First-principles data

OH-terminated amorphous SiO2 (4.1 OH nm⁻²), reaction O-H* + Ir(MeCp)(chd) → O-Ir(chd)* + MeCpH (Ir(MeCp)(chd) = (1,3-cyclohexadiene)(methylcyclopentadienyl)iridium) at a full inhibitor layer of (dimethylamino)trimethylsilane (bound by SiMe3(NMe2) + H* → SiC3H9* + C2H7N; 2.8 per nm²), less one molecule per cell,, A = 1.45 nm² per cell; HSE06-D3(BJ)//r2SCAN+rVV10 (remark: not checked against measurements; one patch of a glass that a learned potential made; the slab has a lower form); transition-state energy referenced to the reactants at infinite separation: 1.44 eV; ETS − EIS, with the adsorbed state as initial state (IS): 2.23 eV; shift of the transition-state energy by the inhibitor, inhibited less uninhibited surface, each at its best site: 0.63 eV; ΔE_rxn (separated reactants → adsorbed products): 0.77 eV; overall energy change of reaction from isolated reactants to isolated products: 1.40 eV
wurtzite CoO(0001) with 5.7 bridging OH per nm² (a model of native cobalt oxide), reaction O-H* + HfCl4 → O-HfCl3* + HCl at a full inhibitor layer of 3-hexyne (bound by hexyne + H* → C6H11*; 2.8 per nm²), less one molecule per cell,, A = 1.40 nm² per cell; HSE06-D3(BJ)//r2SCAN+rVV10 (remark: not checked against measurements; from a constrained structure, not a true saddle; the products lie above the transition state); transition-state energy referenced to the reactants at infinite separation: -2.26 eV; shift of the transition-state energy by the inhibitor, inhibited less uninhibited surface, each at its best site: 0.45 eV
W (110), bare, reaction [C8H17S]* + Hf(NMe2)4 → NMe2* + [C8H17S]Hf(NMe2)3 (Hf(NMe2)4 = tetrakis(dimethylamido)hafnium) at a full inhibitor layer of 1-octanethiol (bound by OctSH → C8H17S* + ½ H2; 6.1 per nm²), A = 1.48 nm² per cell; r2SCAN+rVV10 (remark: not checked against measurements; an inhibitor lifts off the surface, over an unknown barrier; from a constrained structure, not a true saddle); transition-state energy referenced to the reactants at infinite separation: 9.91 eV; ETS − EIS, with the adsorbed state as initial state (IS): 10.42 eV
Ge(100) (2×1) reconstructed surface with every dimer atom capped by one H, reaction Ge-H* + SnCl4 → Ge-SnCl3* + HCl, A = 1.28 nm² per cell; ωB97M-V//r2SCAN+rVV10 (remark: r2SCAN+rVV10 missed its lab check on barriers; an approximate top, which may be no true saddle); transition-state energy referenced to the reactants at infinite separation: 0.90 eV
bare cubic-phase TaN(100) with a distortion, reaction Ru(dmbd)(CO)3 → RuC9H10O3* (in which its C bonds to the surface's N; Ru(dmbd)(CO)3 = tricarbonyl(2,3-dimethylbutadiene)ruthenium), A = 1.54 nm² per cell; rev-vdW-DF2//r2SCAN+rVV10 (remark: r2SCAN+rVV10 missed its lab check on barriers; a structure isn't fully relaxed; its electronic state is in doubt; the ideal slab's distortion is peculiar to this cell); transition-state energy referenced to the reactants at infinite separation: -1.40 eV
clean TiN(100), reaction Mo(CO)6 → Mo(CO)5* + CO* at a full inhibitor layer of benzenethiol (bound by PhSH → C6H5S* + ½ H2; 2.8 per nm²), A = 1.78 nm² per cell; rev-vdW-DF2//r2SCAN+rVV10 (remark: not checked against measurements; from a constrained structure, not a true saddle; the inhibitors move aside, over an unknown barrier); transition-state energy referenced to the reactants at infinite separation: 1.08 eV; shift of the transition-state energy by the inhibitor, inhibited less uninhibited surface, each at its best site: 1.65 eV
bare Ru(0001), reaction Ru(EtCp)2 → C14H17Ru* + H* (by C-H scission; Ru(EtCp)2 = bis(ethylcyclopentadienyl)ruthenium) at a full inhibitor layer of FC6H4NH2 (bound by FC6H4NH2 → C6H5NF* + ½ H2; 2.5 per nm²), less one molecule per cell,, 1.57 nm² cell; optB88-vdW//r2SCAN+rVV10 (remark: not checked against measurements); transition-state energy referenced to the reactants at infinite separation: -0.29 eV; ETS − EIS, with the adsorbed state as initial state (IS): 0.88 eV; shift of the transition-state energy by the inhibitor, inhibited less uninhibited surface, each at its best site: 1.38 eV; ΔE_rxn (separated reactants → adsorbed products): -0.94 eV
bare Cu(111), reaction C6H9* + H2O → BuCCH + OH* at a full inhibitor layer of 1-hexyne (bound by BuCCH → C6H9* + ½ H2; 6.1 per nm²), 1.48 nm² cell; r2SCAN+rVV10 (remark: this method missed its lab check on layers' densities and losses); transition-state energy referenced to the reactants at infinite separation: 0.55 eV; ΔE_rxn (separated reactants → adsorbed products): -0.01 eV